Simulation summary

Q: What does PBEsol give for a 2D sheet of AlCl3 (aluminum trichloride) (+2% biaxial strain in its plane)?
A: The electron affinity is 2.50 eV.